| Crystal | System | Method | Remark | Shortest Br–Ir bond length to the surface [Å] | Maximum bond length r_max(Br–Ir_surf) [Å] | Height h above the top non-H atom of the adsorbate-free slab [Å] |
|---|---|---|---|---|---|---|
| adsorbate-free Ir(111) | Br atom (bonded to 3 Ir of the surface; one of 2 alike) of reacted Br2 (split into 2 × Br (on Ir)), θ = 0.98 nm⁻² | r²SCAN+rVV10 | other products may be lower | 2.60 | 2.61 | 2.1 |